Task: estimate the r2SCAN result for Y diffusing by the vacancy mechanism in C1 Mo1 [No. 187] (on the Mo sublattice, in a pair with one Mo vacancy).
Answer: QTAIM (Bader) net atomic charge of Y at the saddle point 1.67 e, magnetic moment of Y at the transition state 0 Bohr magnetons, relaxation volume at the saddle point 9.0 Å³, minimum Y-C distance at the transition state 2.28 angstrom and minimum Y-Mo distance at the transition state 2.86 angstrom